First-principles data

PBEsol predicts that Zr3Nb3Ir2 (R32) has a phonon-limited resistivity at 300 K of 34 μΩ cm.
PBEsol gives tetragonal PtAuAg2 (P4mm, tetragonal) a phonon-limited resistivity at 300 K of 4 μΩ cm.
PBEsol gives orthorhombic TaVSn (Imma, orthorhombic) a phonon-limited resistivity at 300 K of 75 μΩ cm.
PBEsol gives RuB (P-6m2) a phonon-limited resistivity at 300 K of 6 μΩ cm.
r2SCAN gives tetragonal Sc4NiIr3 (I4/mmm, tetragonal) a phonon-limited resistivity at 300 K of 9 μΩ cm.
PBEsol predicts that V2NiSi2 (P4/mbm) has a phonon-limited resistivity at 300 K of 61 μΩ cm.
r2SCAN gives orthorhombic TiTaMo4 (Cmmm, orthorhombic) a phonon-limited resistivity at 300 K of 6 μΩ cm.
PBEsol predicts that NbMo5 (Cmmm) (on the lattice of VMo5) has a phonon-limited resistivity at 300 K of 5 μΩ cm.
PBEsol gives tetragonal CaMg2Au2 (I4/mmm, tetragonal) a phonon-limited resistivity at 300 K of 9 μΩ cm.
PBEsol predicts that tetragonal Y3Ru2Zn (P4/mmm, tetragonal) has a phonon-limited resistivity at 300 K of 17 μΩ cm.
r2SCAN gives orthorhombic ordered Hf0.25Zr0.25Ti0.5N (Pmm2, orthorhombic) a phonon-limited resistivity at 300 K of 23 μΩ cm.
r2SCAN gives orthorhombic TiWSi2 (Pmn2_1, orthorhombic) a phonon-limited resistivity at 300 K of 70 μΩ cm.